First-principles data

When Si–H bond cleavage in SiH(OH)2-H by F⁻ in aqueous solution (microsolvated by 3 extra waters, 1 mol/L etchant, associative route, not the most favorable path found) is calculated with r2SCAN-D4/SMD//B3LYP-D4 (remark: this method missed its lab check), the Gibbs energy barrier at 25 °C (largest rise from the reactants or any minimum reached first) is 52.5 kJ/mol. We ran PBE0-D3(BJ)/SMD//B3LYP-D4 on the aqueous cleavage of the Si-N bond of Si(OPO(OH)2)(OH)2-NHSiH3 (a cluster model of nitride in phosphoric acid) by H2F3⁻ (3 additional explicit H₂O, etchant at 1 mol L⁻¹, associative reaction path) (remark: this method missed its lab check; ωB97M-V's Si-N barriers are far below those from measured etch rates) and found that its Gibbs energy barrier at 25 °C (largest rise from the reactants or any minimum reached first) is 28.4 kJ/mol and its log10 of the Eyring rate per bond in s⁻¹ (25 °C, 1 mol/L of etchant) is 7.8. When the breaking of the Sn-O bond in a cluster model of SnO2, Sn(OH)F2-OSn(OH)3, on reaction with OH⁻ in the aqueous phase (3 additional explicit water molecules, 1 M etchant, hydrolysis) is calculated with r2SCAN-D4/SMD//B3LYP-D4 (remark: this method missed its lab check; the metal has fewer neighbors than in many solids, so may react far more easily than its film; the metal may hold too few waters; ωB97M-V's barriers on metals are below measured ones; forms with a further bridge, which can be much lower, were left out), the Gibbs energy barrier at 25 °C (largest rise from the reactants or any minimum reached first) is 56.7 kJ/mol and the log10 of the Eyring rate per bond in s⁻¹ (25 °C, 1 mol/L of etchant) is 2.9. We ran LC-ωPBE-D3(BJ)/SMD//B3LYP-D4 on Si–N bond cleavage by aqueous OH⁻ in the silicon nitride cluster model SiF3-NHSiH3 (6 additional explicit H₂O, etchant at 1 mol L⁻¹, associative reaction path) (remark: this method missed its lab check; ωB97M-V's Si-N barriers are far below those from measured etch rates) and found that its Gibbs energy barrier at 25 °C (largest rise from the reactants or any minimum reached first) is 53.3 kJ/mol and its log10 of the Eyring rate per bond in s⁻¹ (25 °C, 1 mol/L of etchant) is 3.5. We ran ωB97M-V/SMD//B3LYP-D4 on the cleavage of the Si–N bond by aqueous F⁻ in the SiF3-NHSi(CH3)3 cluster model of SiCN (3 additional explicit H₂O, etchant at 1 mol L⁻¹, associative reaction path) (remark: this method missed its lab check; ωB97M-V's Si-N barriers are far below those from measured etch rates) and found that its Gibbs energy barrier at 25 °C (largest rise from the reactants or any minimum reached first) is 45.7 kJ/mol, its log10 of the Eyring rate per bond in s⁻¹ (25 °C, 1 mol/L of etchant) is 4.8 and its log10 of the second-order Eyring rate constant per bond in L mol⁻¹ s⁻¹ (25 °C, dilute limit) is 7.8. We ran r2SCAN-D4/SMD//B3LYP-D4 on Si–C bond oxidation by H2SO5 in aqueous solution for the Si(OH)2F-CH3 cluster model of low-k organosilicate glass (3 extra explicit H2O, preassociated etchant at 1 mol/L, multistep oxidation) (remark: this method missed its lab check) and found that its Gibbs energy barrier at 25 °C (largest rise from the reactants or any minimum reached first) is 87.6 kJ/mol and its log10 of the Eyring rate per bond in s⁻¹ (25 °C, 1 mol/L of preassociated etchant) is -2.6. We ran r2SCAN-D4/SMD//B3LYP-D4 on the aqueous cleavage of the Si-O bond of Si(OH)3-OB(OH)2 (a cluster model of borosilicate glass) by HF with H3PO4 (3 further explicit waters, etchant at 1 mol/L, its parts already together, associative path) (remark: this method missed its lab check) and found that its Gibbs energy barrier at 25 °C (largest rise from the reactants or any minimum reached first) is 53.7 kJ/mol and its log10 of the Eyring rate per bond in s⁻¹ (25 °C, 1 mol/L of preassociated etchant) is 3.4. When the aqueous oxidation of the Si-Si bond of SiH(OSiH3)2-SiH3 (a cluster model of silicon's native oxide) by peracetic acid with HF (3 extra explicit H2O, preassociated etchant at 1 mol/L, multistep oxidation) is calculated with ωB97M-V/C-PCM//B3LYP-D4 (remark: this method missed its lab check), the Gibbs energy barrier at 25 °C (largest rise from the reactants or any minimum reached first) is 101.7 kJ/mol and the log10 of the Eyring rate per bond in s⁻¹ (25 °C, 1 mol/L of preassociated etchant) is -5.0. We ran ωB97M-V/SMD//B3LYP-D4 on H3O⁺-assisted hydrolysis of InCl2(H2O)–NHIn(OH)2(H2O) (a cluster mimicking InN) at the In–N bond in water (3 additional explicit water molecules, 1 M etchant, hydrolysis) (remark: this method missed its lab check; the metal has fewer neighbors than in many solids, so may react far more easily than its film; the metal may hold too few waters; ωB97M-V's barriers on metals are below measured ones; forms with a further bridge, which can be much lower, were left out) and found that its Gibbs energy barrier at 25 °C (largest rise from the reactants or any minimum reached first) is 69.6 kJ/mol and its log10 of the Eyring rate per bond in s⁻¹ (25 °C, 1 mol/L of etchant) is 0.6. When Y-O bond breaking by HF(aq) plus H3O⁺(aq) in Y2O3 modeled as an Y(OH)2(H2O)-OY(OH)2(H2O) cluster (3 extra explicit H2O, [preassociated etchant] = 1 M, via initial coordination of the entering group to the metal) is calculated with PBE0-D3(BJ)/SMD//B3LYP-D4 (remark: this method missed its lab check; the metal has fewer neighbors than in many solids, so may react far more easily than its film; the metal may hold too few waters; ωB97M-V's barriers on metals are below measured ones; forms with a further bridge, which can be much lower, were left out), the Gibbs energy barrier at 25 °C (largest rise from the reactants or any minimum reached first) is 42.5 kJ/mol and the log10 of the Eyring rate per bond in s⁻¹ (25 °C, 1 mol/L of preassociated etchant) is 5.3. When the aqueous cleavage of the Si-O bond of Si(OSiH3)2(CH3)-OSiH3 (a cluster model of a low-k organosilicate) by water (helped by F⁻) (3 additional explicit H₂O, etchant at 1 mol L⁻¹, associative reaction path) is calculated with PBE0-D3(BJ)/SMD//B3LYP-D4 (remark: this method missed its lab check), the Gibbs energy barrier at 25 °C (largest rise from the reactants or any minimum reached first) is 90.3 kJ/mol and the log10 of the Eyring rate per bond in s⁻¹ (25 °C, 1 mol/L of etchant) is -3.0. We ran ωB97M-V/C-PCM//B3LYP-D4 on the oxidative attack of ClO⁻ on the Si–Si bond of the SiF3–SiH3 cluster model of Si in water (3 further explicit waters, etchant at 1 mol/L, a second alternative to the lowest path found, multistep oxidation) (remark: this method missed its lab check; rough, as a constrained structure stands in for a saddle; only the oxidant's O transfer was searched, and its Cl transfer may be much faster) and found that its Gibbs energy barrier at 25 °C (largest rise from the reactants or any minimum reached first) is 63.4 kJ/mol. When Ge–Ge bond breaking in GeH2(OH)–GeH3 by F⁻ accompanied by NH4⁺ in aqueous medium, a molecular model of germanium (alternative to the most favorable pathway found, direct with no intermediate adduct, 3 additional explicit H₂O, 1 M preformed etchant complex) is calculated with LC-ωPBE-D3(BJ)/SMD//B3LYP-D4 (remark: this method missed its lab check; ωB97M-V's barriers for Ge and SiGe are far above those from measured etch rates), the Gibbs energy barrier at 25 °C (largest rise from the reactants or any minimum reached first) is 138.9 kJ/mol. When the aqueous cleavage of the Si-C bond of Si(OH)F2-CH3 (a cluster model of a low-k organosilicate) by two HF (3 further explicit waters, etchant at 1 mol/L, its parts already together, associative path) is calculated with ωB97M-V/SMD//B3LYP-D4 (remark: this method missed its lab check; B3LYP-D4 and ωB97M-V disagree, so the saddle may be misplaced), the Gibbs energy barrier at 25 °C (largest rise from the reactants or any minimum reached first) is 136.9 kJ/mol and the log10 of the Eyring rate per bond in s⁻¹ (25 °C, 1 mol/L of preassociated etchant) is -11.2. We ran ωB97M-V/SMD//B3LYP-D4 on the aqueous oxidation of the Ge-Si bond of Ge(OH)2-Si on an edge of a ten-atom cage cut from silicon and capped with H, as on a (100) face, with Si elsewhere (a cluster model of SiGe) by peracetic acid (3 further explicit waters, etchant at 1 mol/L, an alternative to the lowest path found, multistep oxidation) (remark: this method missed its lab check; probably too high, as this functional overestimates saddles with a long O-O bond; ωB97M-V's barriers for Ge and SiGe are far above those from measured etch rates) and found that its Gibbs energy barrier at 25 °C (largest rise from the reactants or any minimum reached first) is 92.8 kJ/mol. We ran DLPNO-CCSD(T)/CBS//B3LYP-D4 plus ωB97M-V/SMD solvation on the aqueous cleavage of the Si-C bond of SiF3-CH3 (a cluster model of a low-k organosilicate) by water (1 further explicit water, in pure water, an alternative to the lowest path found, associative path) (remark: this method missed its lab check; a structure keeps a stray imaginary mode) and found that its Gibbs energy barrier at 25 °C (largest rise from the reactants or any minimum reached first) is 178.8 kJ/mol.